- a-Al2O3 with a surface OH coverage of 7.2 per nm², reaction ZnEt2 → ZnEt* + Et* (ZnEt2 = diethylzinc), in-plane cell area 1.11 nm²: r2SCAN+rVV10 (remark: one patch of a glass that a learned potential made; other bonds change too; the slab has a lower form) Bader charge of the reacting Al atom at the transition state 2.55 e, Bader charge of the reacting O atom at the transition state -1.46 e, Bader charge of the reacting Zn atom at the transition state 1.05 e, Bader charge of the reacting C atom at the transition state -0.56 e
- hydroxylated (101) surface of α-cristobalite SiO2, 4.9 OH nm⁻², all single silanols, reaction O-AlEt2* → O-AlHEt* + CH2=CH2 (β-hydride elimination; following O-H* + AlEt3 → O-AlEt2* + C2H6; the grafted Al is bonded to one O and one OH of the surface), in-plane supercell area 1.63 nm²: r2SCAN+rVV10 Bader charge of the reacting Al atom at the transition state 2.42 e, Bader charge of the reacting H atom at the transition state -0.54 e